DFT results

PBE run on CoGe₂ (cobalt digermanide) in P3̄m1, (101̄0)-oriented surface, film 7.9 angstroms in thickness finished: average distance from each atom to its closest neighbor = 2.318 angstrom, slab thickness between the outermost nuclei = 6.592 angstrom, shortest interatomic distance d_min = 2.266 angstrom
B3LYP run on In3Ga5P6AsSb in Cm finished: computed band-gap energy = 0.96 eV
HSE06 run on Al2 N1 P1 in P3m1 finished: computed band-gap energy = 0.28 eV
EAM (force field) run on Co4 Fe5 Ni1 in P4/mmm finished: lowest zone-center optical phonon frequency (negative if imaginary) = 88.08 cm⁻¹